Calculated properties

Compound, System, Functional, Remark, Result
clean Cu(111), "etch step CCl4(g) → CCl3 (on 3 Cu) + Cl (on 3 Cu), where the CCl3 is held only through its Cl, with no bond from its C to the surface (CCl4 breaking its C-Cl bond), cell area 0.88 nm²", RPBE//r2SCAN+rVV10, not checked against measurements, adsorption energy before reaction (negative if bound) 0.60 eV
(SiF3)2O → SiF3OSiF2 + F (gas phase), parent molecule: hexafluorodisiloxane, PBE0-D3(BJ)//ωB97X-D3(BJ), not checked against measurements, bond dissociation energy at 0 K 6.75 eV
dissociation of adsorbed CH3CH into adsorbed CH3C and H on the Al/Ir-terminated IrAl(110) surface, -, harmonic transition-state theory on rev-vdW-DF2, this method missed its lab check on barriers, "log10 of the forward rate constant in s⁻¹ (200 °C) 8.1; log10 of the forward rate constant in s⁻¹ (300 °C) 8.9; log10 of the forward rate constant in s⁻¹ (400 °C) 9.6; log10 of the backward rate constant in s⁻¹ (300 °C, per site at unit coverages) 2.2"
hydrolytic scission of the Si–Si bond of the silicon model cluster Si(SiH3)2(OH)-SiH3 in water with assistance from ethylenediamine (EDA), "with 3 extra explicit water molecules and 1 M etchant, via an associative route", r2SCAN-D4/SMD//B3LYP-D4, this method missed its lab check; the change with temperature is unreliable, "log10 of the Eyring rate per bond in s⁻¹ (80 °C, 1 mol/L of etchant) 5.9"
Σ9 (771)/(-5-57)[1-10] asymmetric tilt grain boundary in diamond-cubic Ge, -, DFT-PBEsol, not checked against measurements; a lower structure may exist, grain boundary energy 0.355 J/m²
clean W(110), "HfCl4 adsorbed on a full inhibitor layer of hexafluoroacetylacetone (enol) (bound by Hhfac → C5HO2F6* + ½ H2; 2.0 per nm²), supercell area of 1.48 nm²", optB88-vdW//r2SCAN+rVV10, not checked against measurements, molecular adsorption energy (negative if bound) -0.71 eV
O interstitial near the amorphous HfO2/amorphous In3GaZn2O8 interface, "5.9 Å from interface 1 in a-HfO2, coordinated by 2 Hf and 1 O in the +2 charge state and by 3 Hf in the -2 charge state", hybrid DFT (HSE06), one site in one model; shallow levels aren't counted; includes a wider rearrangement of the stack; the defect moves or rebonds away from this site, stable charge with the Fermi level at the VBM of amorphous In3GaZn2O8 2 e; stable charge with the Fermi level at the CBM of amorphous In3GaZn2O8 -2 e
CH2CHCHCO adsorbed on the Ru (0001) facet, -, RPBE//rev-vdW-DF2, the same calculation in rev-vdW-DF2 missed its lab check, "adsorption energy (negative if bound) -1.76 eV; formation energy (against CH4(g), H2O(g) and H2(g)) 4.96 eV"
interstitial H near the Al2O3/Si(001) interface, "0.2 Å into the Si from interface 2, the lower (001) face of Si against Al2O3, bonded to 1 O at charge +1, bonded to 1 Si at charge -1", hybrid DFT (HSE06), one site in one model; this method missed its lab check; includes rebonding, mass-weighted displacement ΔQ between the charge states (+1/-1) 5.9 amu^½ Å
Ge (Fd-3m) with P on 0.781% of the Ge sites (3.4×10²⁰ cm⁻³), "periodic array of neutral dopants, at the undoped r2SCAN lattice, no spin-orbit coupling, conduction band edge taken at L", TASK on r2SCAN geometries, not checked against measurements, "dopant scattering potential for electrons (rms matrix element times cell volume, between states 0.96 Å⁻¹ apart and 0.02 eV from the band edge) 150 eV Å³"
amorphous In-Ga-O with In:Ga = 1:1, "O atom (neighbours Ga at 1.87 Å (which has 4 O), Ga at 1.92 Å (4 O), In at 2.32 Å (6 O); 1.72 Å from the defect) at an O vacancy (charge +1; the missing O was bonded to 3 Ga; nearest metals Ga at 1.8 Å, Ga at 2.0 Å, Ga at 2.5 Å, In at 3.4 Å and Ga at 3.9 Å)", LAK on r2SCAN geometries, a learned potential made the glass; it may ionize in a larger cell; this form is never the stable one in HSE06, net s spin on the atom (in its PAW sphere) 0.011 electrons; net p spin on the atom (in its PAW sphere) 0.050 electrons
F⁻ + WF2(OH)⁺ ion-pair channel of gas-phase WF3(OH) under electron impact, -, r2SCAN-D4//ωB97X-D3(BJ), not checked against measurements; a ground state's spin is unsure, thermochemical threshold energy at 0 K 9.86 eV